Simulation summary

According to CCSD(T)//PBE0-D3(BJ), the gas-phase reaction Se(NHMe)2 → SeH(NHMe) + HN=CH2 (remark: not checked against measurements) has a reaction enthalpy at 298 K of 62.2 kJ/mol.
According to HSE06 (partly with r2SCAN force constants) + T-matrix and Boltzmann transport, Tl on Si's site in diamond cubic Si (Fd-3m) (charge -1, no free-carrier scattering) (remark: the same calculation in r2SCAN missed its lab check on dopants that give free carriers) has a critical defect density nc for a 10% loss of lattice thermal conductivity (LTC) at 300 K of 1.2e+18 cm⁻³ and a critical defect density nc for a 50% loss of lattice thermal conductivity (LTC) at 300 K of 4.2e+19 cm⁻³.